First-principles data

[r²SCAN] rutile GeO2 (P42/mnm): nearest-neighbor O–Ge distance (2 Ge atoms) = 1.89 angstrom, k_stretch(O–Ge) for the 2 nearest Ge atoms = 8.7 eV/Å², 3rd shortest O–Ge interatomic distance = 1.91 angstrom, O–Ge bond-stretching force constant k (3rd closest Ge atom) = 6.1 eV/Å²